{"formula": "GaInO4Zn", "sg": "R3m", "case": "Y atom occupying a Ga lattice site (Y_Ga), charge-neutral defect, ordered configuration, averaged over crystal directions", "xc": "PBEsol (partly with r²SCAN force constants) + T-matrix and Boltzmann transport", "remark": "the same calculation in r2SCAN missed its lab check; the real, disordered material conducts heat much less well", "lattice thermal conductivity (LTC) with 1 × 10^17 defects/cm^3 at T = 300 K [W m-1 K-1]": 23.2, "phonon thermal conductivity at 300 K and a defect density of 1 × 10¹⁸ cm⁻³ [W m-1 K-1]": 23.2, "phonon thermal conductivity at 300 K and a defect density of 1 × 10¹⁹ cm⁻³ [W m-1 K-1]": 22.9, "300 K lattice thermal conductivity at a defect density of 1E20 cm-3 [W m-1 K-1]": 21.1, "kL (300 K, defect conc. 1e21 cm⁻³) [W m-1 K-1]": 15.4}